HSE06 predicts that Sr<sub>2</sub>In<sub>2</sub>SnS<sub>7</sub> in P2<sub>1</sub>/m has a minimum vertical separation between the two lowest conduction bands near the CBM (HSE06, up to 5 eV) of 0.00 eV.